Computed values

With DFT-r2SCAN, we obtain for the dilute limit of P doping in Mo2C (P-31m) (remark: it replaces C; with a chemical potential of -0.34 eV for the replaced atom) a solution energy E_sol (elemental solute reference) of 1.00 eV.

With DFT-r2SCAN, we obtain for a dilute Ga solute in Mn3Al9Si (P63/mmc) (remark: it replaces Al; with a chemical potential of -0.12 eV for the replaced atom) a solution energy E_sol (elemental solute reference) of 0.01 eV.